Compound	Symmetry	Method	Volume [Å^3/atom]
Ga$_2$AlBSb$_4$	P3m1	hybrid DFT (HSE06)	26.2